Calculated properties

formula; system; method; closest nonbonded F···F contact between adsorbate and surface [angstrom]; largest adsorption-induced change in Si-F bond length [angstrom]
fluorinated α-Al₂O₃(0001) (15.3 bridging F/nm²) with adsorbed SiF₄; molecular adsorption, coverage 0.73 nm⁻²; r2SCAN+rVV10; 2.91; 0.001